crystal, symmetry, system, method, remark, ⁴⁷Ti anisotropic hyperfine coupling b (A∥ = a + 2b) [MHz]
monoclinic ZrO2, P21/c, "Ti on Zr's site, charge -1, spin 1/2, about C1 symmetry, nucleus: Ti with 7 O at 2.03 to 2.34 Å, part of the defect and with the most spin", PBEsol on HSE06 geometries, "transition-metal guests' couplings missed their lab check; the orbital term is left out, and may be large", 14.2
rutile TiO2, -, "Ta_Ti, charge 0, spin 1/2, about C2v symmetry, nucleus: Ti with 6 O at 1.86 to 2.03 Å, 2.86 Å from the atom with the most spin, the higher in isotropic coupling's size of 2 such", PBEsol on HSE06 geometries, "hardly checked against measurements for such a metal; the defect's images may have set the spin's place; the orbital term is left out, and may be large", -1.57
wurtzite AlN, P63mc, "(Ti_Al–Ge_Al) defect complex, charge +1, spin 1/2, about Cs symmetry, nucleus: Ti with 4 N at 1.95 to 2.11 Å, part of the defect and with the most spin", PBEsol on HSE06 geometries, "transition-metal guests' couplings missed their lab check; the orbital term is left out, and may be large", 13.4
monoclinic HfO2, P21/c, "(Ti_Hf–C_O) defect complex, charge -1, spin 1/2, on the O site with 4 Hf at a mean 2.20 Å, about C1 symmetry, nucleus: Ti with 6 O at 1.93 to 2.36 Å and 1 C at 1.98 Å, part of the defect, 1.98 Å from the atom with the most spin", HSE, "transition-metal guests' couplings missed their lab check; this charge is never the stable one; the orbital term is left out, and may be large", -0.63
hafnon (HfSiO4), -, "(Ti_Hf–F_O) defect complex, charge 0, spin 1/2, about Cs symmetry, nucleus: Ti with 7 O at 2.01 to 2.33 Å, part of the defect and with the most spin", DD-PBE0 on HSE06 geometries, "transition-metal guests' couplings missed their lab check; the orbital term is left out, and may be large", 16.9
alpha-quartz GeO2, P3121, "Ti_Ge, charge +1, spin 1/2, about C1 symmetry, nucleus: Ti with 4 O at 1.76 to 1.99 Å, part of the defect, 1.99 Å from the atom with the most spin", r2SCAN on HSE06 geometries, "transition-metal guests' couplings missed their lab check; a lower, rearranged state exists; the orbital term is left out, and may be large; in a test radical the isotropic part was over 25% off the all-electron value", -0.29
HfZrO4, Pc, "C on O's site next to Ti on Hf's site, polar orthorhombic phase, Hf and Zr in alternate (001) planes, charge +1, spin 1/2, on the O site with 2 Hf and 1 Zr at a mean 2.11 Å, about C1 symmetry, nucleus: Ti with 6 O at 1.96 to 2.33 Å and 1 C at 2.02 Å, part of the defect, 2.02 Å from the atom with the most spin", r2SCAN on HSE06 geometries, "transition-metal guests' couplings missed their lab check; this charge is never the stable one; the orbital term is left out, and may be large; in a test radical the isotropic part was over 25% off the all-electron value", 0.28